Compound  Space group  System  Method  Remark  Result  measured
Hf2N2Se  P-3m1  -  DFT-r2SCAN  -  a-axis lattice thermal conductivity at 300 K (r2SCAN, phonon BTE) 18.90 W m-1 K-1; component of the lattice thermal conductivity tensor along b at 300 K (DFT-r2SCAN, BTE) 18.90 W m-1 K-1; lattice thermal conductivity along the c axis at 300 K (BTE, r2SCAN) 7.74 W m-1 K-1; phonon mean-free-path at a normalised accumulated thermal conductivity of 0.5 at 300 K (Peierls–Boltzmann equation, r²SCAN) 34.7 nm; lattice contribution to the thermal conductivity at 300 K (directional average, single isotope per element, r2SCAN + BTE) 16.56 W m-1 K-1; four-phonon (4ph) share of scattering among the phonons responsible for heat transport at 300 K from the Peierls–Boltzmann equation in r2SCAN 10.8 %  -
Ag2BeSiS4  I-4  -  DFT-r2SCAN  -  high-frequency dielectric constant ε<sub>∞</sub> 5.90  -
CeZr7O16  P-4m2  -  DFT-r2SCAN  -  B<sub>0</sub> 185 GPa  -
BaGe<sub>7</sub>N<sub>10</sub>  Pc  -  DFT-HSE06  -  volume 13.9 Å3/atom  -
Sn<sub>2</sub>Sb<sub>2</sub>Te<sub>5</sub>  P-3m1  -  G0W0 with spin-orbit coupling  -  computed electronic band gap 0.41 eV  -
LaAgIn<sub>5</sub>(001)  P4/mmm  -  DFT-PBEsol  -  surface energy σ 0.80 J/m²  -
ordered Hg<sub>0.5</sub>Zn<sub>0.5</sub>SnSb<sub>2</sub>  I-4  -  r2SCAN+rVV10  -  rigidity modulus 23 GPa; modulus of elasticity 60 GPa  -
wurtzite indium(III) arsenide  P6<sub>3</sub>mc  -  r2SCAN+rVV10  -  ρ<sub>calc</sub> 5.60 g/cm³; decomposition energy (negative if stable) 7 meV per atom; E<sub>coh</sub> per atom 3.21 eV/atom  InAs (F-43m): density = 5.68 g/cm³ (300 K), cohesive energy = 604 kJ/mol, or 3.13 eV per atom (298 K, from formation enthalpies)
BaIn<sub>2</sub>Bi  Cmcm  -  r2SCAN+rVV10, with independent particles  -  Im(ñ) of the film at 193 nm 1.84; refractive index n of the film at 193 nm 0.62  -
CaCuGe(11-22)  P-6m2  -  DFT-r2SCAN  -  surface energy σ 0.90 J/m²  -
Hg<sub>2</sub>Tl<sub>7</sub>  C2/m  -  DFT-r2SCAN  -  net magnetic moment μ 0.00 Bohr magnetons per atom  -
Hf3ZnN  Pm-3m  -  G0W0 from r2SCAN  -  G0W0/r2SCAN relative band narrowing at E<sub>F</sub> 2 %; G0W0 occupied bandwidth (r2SCAN starting point) 8.16 eV; quasiparticle residue Z<sub>F</sub> at the Fermi surface in G₀W₀ starting from r2SCAN 0.707  -
Ba<sub>4</sub>NdIr<sub>3</sub>O<sub>12</sub>  C2/m  -  DFT-r2SCAN  4f moments left out  maximum magnetic moment on an individual atom 0.46 μ_B; J<sub>s</sub> 0.00 T; energy of the lowest non-ferromagnetic order relative to the ferromagnetic state -8 meV per magnetic atom  -
MgNi<sub>2</sub>O<sub>4</sub>  I4<sub>1</sub>/amd  -  Boltzmann equation in r2SCAN+U  -  off-diagonal share of the phonon thermal conductivity at 300 K in an r2SCAN+U BTE calculation 2.30 %; average frequency-normalised phonon broadening at 300 K from r2SCAN+U Boltzmann transport calculations 0.89 %  -
W  Pm-3n  (321) surface  DFT-r2SCAN  -  surface energy σ 3.83 J/m²  W (Im-3m): mean surface energy = 2.9 J/m²
Nb<sub>2</sub>Te  C2/m  -  DFT-r2SCAN  -  min. plasma freq. over all directions 1.90 eV; largest principal value of the plasma frequency tensor 2.31 eV; ω<sub>p</sub>,a 2.30 eV; ω<sub>p</sub>,b 2.21 eV; c-axis plasma frequency 1.91 eV; root-mean-square Fermi speed ⟨v_F²⟩^(1/2) 2.65 10⁵ m/s  -
CsK<sub>2</sub>Ho(PO<sub>4</sub>)<sub>2</sub>  P-3m1  -  DFT-HSE06  4f levels left out  computed E<sub>g</sub> (direct) 6.95 eV  -
Ge<sub>2</sub>ON<sub>2</sub>  Cmc2<sub>1</sub>  -  DFT-r2SCAN  -  B<sub>0</sub> 85 GPa  -
BaCrP<sub>2</sub>O<sub>7</sub>  P-1  -  r2SCAN+U  -  B<sub>0</sub> 61 GPa  -
DyYFe4  F-43m  -  DFT-r2SCAN  4f moments left out  net magnetic moment μ 1.25 Bohr magnetons per atom  -
GaTiO<sub>3</sub>  P-3  -  DFT-HSE06  -  computed electronic band gap 2.85 eV  -
CuHgInTe<sub>3</sub>  Cm  -  DFT-r2SCAN  -  net magnetic moment μ 0.00 Bohr magnetons per atom  -
CaSe<sub>2</sub>  P4/nmm  -  DFT-r2SCAN  -  volume 24.0 Å3/atom  -
FePd<sub>4</sub>  I4/m  -  r2SCAN, with independent particles  -  Im(ñ) of the film at 193 nm 1.63; refractive index n of the film at 193 nm 0.97  -